HfO<sub>9</sub>Pb<sub>3</sub>TiZr in P3m1 | PBE | electron effective mass: 1.46 m₀
Ca<sub>2</sub>HfO<sub>6</sub>Zr in P4/mmm | LDA | electron effective mass: 0.49 m₀
BiNa<sub>3</sub>Se<sub>3</sub> in P2<sub>1</sub>3, under 1 GPa pressure | PBE | electron effective mass: 0.86 m₀
AlCdS<sub>7</sub>Y<sub>3</sub> in P6<sub>3</sub>, biaxially strained by +0.75% in the (0001) plane | PBEsol | electron effective mass: 0.55 m₀
STe<sub>5</sub>Zn<sub>6</sub> in P31m | r²SCAN | electron effective mass: 0.15 m₀
orthorhombic La<sub>2</sub>O<sub>5</sub>Ti, biaxially strained by +1% in the (001) plane | r²SCAN | electron effective mass: 2.23 m₀
GeO<sub>6</sub>Sr<sub>2</sub>Ti in P-3m1 | BLYP (remark: doubtful) | electron effective mass: 2.00 m₀
GeO<sub>4</sub>Si in P-42<sub>1</sub>m | PBE | electron effective mass: 0.31 m₀
zinc-blende GaAs in F-43m | LAK | electron effective mass: 0.06 m₀ [experimental value: electron mass 0.068 m_e (Γ valley)]
GeMgO<sub>4</sub>Zn<sub>2</sub> in P-42m | PBE (remark: doubtful) | electron effective mass: 0.52 m₀
In3GaSe3S, sheet, +2.4% biaxial strain in its plane | LDA | electron effective mass: 0.17 m₀
Cs<sub>2</sub>Ge<sub>3</sub>O<sub>9</sub>Ti in P6<sub>3</sub>/m | PBE | electron effective mass: 0.90 m₀
Br<sub>3</sub>Cl<sub>3</sub>Rb<sub>2</sub>Te in R3m | LAK (remark: doubtful) | electron effective mass: 0.47 m₀
GeMgO<sub>3</sub> in C2/m, biaxially strained by +2% in the (001) plane | revPBE+D3(BJ) | electron effective mass: 0.36 m₀
β-NOTa in P2<sub>1</sub>/c, +0.75% [100] uniaxial strain | PBE | electron effective mass: 0.87 m₀
ClCsIK in R3m | WC | electron effective mass: 0.39 m₀